Compound; Space group; Case; Theory; Remark; Minimum resonant phonon-scattering frequency, sharp or broad, from the phase shifts δ(ω) [THz]
ZnInGaO4; R3m; Al on Ga's site, ordered model, neutral; PBEsol (partly with r2SCAN force constants) + T-matrix; "not checked against measurements; the real, disordered material conducts heat much less well"; 4.7
alpha-Al2O3; -; P at an interstitial site (P_i), net charge +3 e; HSE06 (partly with r2SCAN force constants) + T-matrix; "not checked against measurements; the defect's scattering is probably a little low; a charged defect's resonance can depend on the cell's size"; 6.1